{"compound": "hydroxylated monoclinic ZrO2(-111), with 2.3 terminal OH, 2.3 bridging OH and 2.3 H2O per nm²", "system": "reaction O-H* + MoO2Cl2 → O-MoO2Cl* + HCl (first ligand exchange), computational cell spanning 1.33 nm^2", "method": "HSE06-D3(BJ)//r2SCAN+rVV10", "remark": "other bonds change too", "theoretical energy gap of the reacted thin slab including surface states once any gaseous product has left [eV]": 3.91, "ε_HOMO of the product slab relative to the vacuum level after removal of any volatile product [eV]": -7.77, "lowest unoccupied eigenvalue of the final-state slab (E_vac = 0, any gas-phase product removed) [eV]": -3.86}
{"compound": "bare β-Si3N4(10-10) slab", "system": "etch step F2(g) → 2 F (each on 1 Si), with the surface's N-Si and N-Si and N-Si parted (F2 breaking its F-F bond), lateral cell size: 1.32 nm²", "method": "HSE06-D3(BJ)//r2SCAN+rVV10", "theoretical thin-slab bandgap (before the etch step, surface states included) [eV]": 2.73, "HOMO level of the slab before the etch step (E_vac = 0) [eV]": -5.69, "position of the slab's lowest empty level prior to reaction, with the vacuum level set to zero [eV]": -2.96, "theoretical electronic gap of the thin slab model with surface-bound products, counting surface states [eV]": 1.79}
{"compound": "(101)-oriented alpha-cristobalite SiO2 with a silanol number of 4.9 OH/nm2 (all single silanols)", "system": "reaction O-H* + Si3H8 → O-SiH2(SiH3)* + SiH4 (first ligand exchange), computational cell spanning 1.63 nm^2", "method": "HSE06-D3(BJ)//r2SCAN+rVV10", "theoretical electronic gap of the thin slab model with its surface states prior to the reaction step [eV]": 7.75, "E_HOMO (slab, vs. vacuum, before reaction) [eV]": -9.19, "slab ε_LUMO referenced to the vacuum level (before reaction) [eV]": -1.44, "theoretical thin-slab band gap including surface states at the transition state [eV]": 4.61, "theoretical energy gap of the reacted thin slab including surface states once any gaseous product has left [eV]": 6.47, "ε_HOMO of the product slab relative to the vacuum level after removal of any volatile product [eV]": -7.78}
{"compound": "hydrogen-terminated germanium (111) with one Ge-H bond per top-layer atom", "system": "etch step (*Ge)2GeF2 + H2O(g) → (*Ge)GeF2(OH) + *GeH (H2O breaking the Ge-Ge back bond; once the site has reacted with 1 HF), lateral cell size: 1.25 nm²", "method": "HSE06-D3(BJ)//r2SCAN+rVV10", "remark": "its k-points omit Γ, so the gap may be too wide", "theoretical thin-slab bandgap (before the etch step, surface states included) [eV]": 1.89, "HOMO level of the slab before the etch step (E_vac = 0) [eV]": -5.38, "position of the slab's lowest empty level prior to reaction, with the vacuum level set to zero [eV]": -3.49, "theoretical band gap of the thin slab at the transition state, including surface states [eV]": 1.79, "theoretical electronic gap of the thin slab model with surface-bound products, counting surface states [eV]": 1.88}
{"compound": "bare rutile SnO2(110)", "system": "etch step *Sn + *OH + HBr(g) → *Sn-Br + H2O(g) (HBr turning OH into H2O; once the site has reacted with 1 HBr), 1.29 nm² cell", "method": "HSE06-D3(BJ)//r2SCAN+rVV10", "remark": "sensitive to the slab's thickness", "theoretical thin-slab bandgap (before the etch step, surface states included) [eV]": 2.26, "HOMO level of the slab before the etch step (E_vac = 0) [eV]": -8.44, "position of the slab's lowest empty level prior to reaction, with the vacuum level set to zero [eV]": -6.18, "theoretical thin-slab E_gap incl. surface states after reaction and desorption of any volatile product [eV]": 2.12, "position of the slab's highest occupied electronic level after the step and loss of any gaseous product (vacuum level set to zero) [eV]": -8.68, "lowest unoccupied orbital energy ε_LUMO of the slab relative to E_vac (post-step, any volatile product removed) [eV]": -6.56}
{"compound": "fluorinated (111) surface of bixbyite In2O3 bearing 3.4 bridging fluorine atoms per square nanometer", "system": "etch step *InF + *O + HF(g) + HF(g) → *InF-F + *O-H + HF(g) (HF splitting its H-F bond over InF and O, with a second HF as the proton's relay), at a site with one In that starts bonded to O at 2.15, O at 2.16, O at 2.20, O at 2.25, O at 2.27 and F at 2.28 Å, 1.78 nm² cell", "method": "HSE06-D3(BJ)//r2SCAN+rVV10", "theoretical thin-slab bandgap (before the etch step, surface states included) [eV]": 2.70, "HOMO level of the slab before the etch step (E_vac = 0) [eV]": -7.98, "position of the slab's lowest empty level prior to reaction, with the vacuum level set to zero [eV]": -5.27, "theoretical thin-slab E_gap incl. surface states after reaction and desorption of any volatile product [eV]": 2.73, "position of the slab's highest occupied electronic level after the step and loss of any gaseous product (vacuum level set to zero) [eV]": -8.14, "lowest unoccupied orbital energy ε_LUMO of the slab relative to E_vac (post-step, any volatile product removed) [eV]": -5.42}
{"compound": "clean InP(110)", "system": "reaction H2O(g) → OH* + H* (dissociative adsorption; OH goes to the In atom and H to the P atom) at two top atoms that face each other across a trough (bare In and bare P), 1.47 nm² cell", "method": "HSE06-D3(BJ)//r2SCAN+rVV10", "remark": "its k-points omit Γ, so the gap may be too wide", "theoretical electronic gap of the thin slab model with its surface states prior to the reaction step [eV]": 2.37, "E_HOMO (slab, vs. vacuum, before reaction) [eV]": -5.83, "slab ε_LUMO referenced to the vacuum level (before reaction) [eV]": -3.46, "theoretical thin-slab band gap including surface states at the transition state [eV]": 2.36, "theoretical E_gap (thin slab, incl. surface states, products adsorbed) [eV]": 2.34}
{"compound": "pristine (110) facet of rutile-phase GeO2", "system": "etch step CH3F(g) → CH3 (on 1 O) + F (on 1 Ge) (CH3F breaking its C-F bond), lateral cell size: 1.07 nm²", "method": "HSE06-D3(BJ)//r2SCAN+rVV10", "remark": "sensitive to the slab's thickness", "theoretical thin-slab bandgap (before the etch step, surface states included) [eV]": 3.49, "HOMO level of the slab before the etch step (E_vac = 0) [eV]": -9.17, "position of the slab's lowest empty level prior to reaction, with the vacuum level set to zero [eV]": -5.68, "theoretical band gap of the thin slab at the transition state, including surface states [eV]": 3.21, "theoretical electronic gap of the thin slab model with surface-bound products, counting surface states [eV]": 3.55}
{"compound": "amorphous Ta2O5 with 4.7 OH per nm²", "system": "etch step *Ta + *OH + HF(g) → *Ta-F + H2O(g) (HF turning OH into H2O), at a site with one Ta that starts bonded to O at 1.90, O at 1.90, O at 1.90, O at 2.04, O at 2.09 and O at 2.10 Å, 1.27 nm² cell", "method": "HSE06-D3(BJ)//r2SCAN+rVV10", "remark": "one patch of a glass that a learned potential made; the saddle covers only a later part of the step; the surface is metastable, as it has a lower form", "theoretical band gap of the thin slab at the transition state, including surface states [eV]": 4.78}
{"compound": "hydroxylated monoclinic HfO2(-111) surface bearing 2.3 terminal OH and 2.3 bridging OH per nm²", "system": "reaction O-H* + O-WF5* → (O)2WF4* + HF (later ligand exchange; following O-H* + WF6 → O-WF5* + HF; the grafted W is bonded to two O of the surface), computational cell spanning 1.31 nm^2", "method": "HSE06-D3(BJ)//r2SCAN+rVV10", "theoretical electronic gap of the thin slab model with its surface states prior to the reaction step [eV]": 4.94, "E_HOMO (slab, vs. vacuum, before reaction) [eV]": -8.60, "slab ε_LUMO referenced to the vacuum level (before reaction) [eV]": -3.66, "theoretical thin-slab band gap including surface states at the transition state [eV]": 3.79, "theoretical energy gap of the reacted thin slab including surface states once any gaseous product has left [eV]": 3.58, "ε_HOMO of the product slab relative to the vacuum level after removal of any volatile product [eV]": -7.89}
{"compound": "hydroxylated α-Al2O3(0001), with 15.3 bridging OH per nm²", "system": "reaction O-H* + O-Ta(OH)4* → (O)2Ta(OH)3* + H2O (condensation; following O-H* + TaCl5 → O-TaCl4* + HCl and then O-TaCl4* + H2O → O-TaCl3(OH)* + HCl and then O-TaCl3(OH)* + H2O → O-TaCl2(OH)2* + HCl and then O-TaCl2(OH)2* + H2O → O-TaCl(OH)3* + HCl and then O-TaCl(OH)3* + H2O → O-Ta(OH)4* + HCl; the grafted Ta is bonded to one O and two OH of the surface), 1.37 nm² cell", "method": "HSE06-D3(BJ)//r2SCAN+rVV10", "theoretical electronic gap of the thin slab model with its surface states prior to the reaction step [eV]": 5.92, "E_HOMO (slab, vs. vacuum, before reaction) [eV]": -6.89, "slab ε_LUMO referenced to the vacuum level (before reaction) [eV]": -0.97, "theoretical thin-slab band gap including surface states at the transition state [eV]": 5.96, "theoretical energy gap of the reacted thin slab including surface states once any gaseous product has left [eV]": 5.73, "ε_HOMO of the product slab relative to the vacuum level after removal of any volatile product [eV]": -6.67}
{"compound": "hydrogen-terminated silicon (110) with one Si-H bond per top-layer atom", "system": "etch step (*Si)(*SiH)2Si• + IF5(g) → (*Si)(*SiH)2SiF + IF4(g) (the dangling bond taking F from IF5), lateral cell size: 1.25 nm²", "method": "HSE06-D3(BJ)//r2SCAN+rVV10", "remark": "its k-points omit Γ, so the gap may be too wide", "theoretical thin-slab bandgap (before the etch step, surface states included) [eV]": 1.57, "HOMO level of the slab before the etch step (E_vac = 0) [eV]": -5.28, "position of the slab's lowest empty level prior to reaction, with the vacuum level set to zero [eV]": -3.71, "theoretical band gap of the thin slab at the transition state, including surface states [eV]": 1.13, "theoretical thin-slab E_gap incl. surface states after reaction and desorption of any volatile product [eV]": 2.51, "position of the slab's highest occupied electronic level after the step and loss of any gaseous product (vacuum level set to zero) [eV]": -5.70}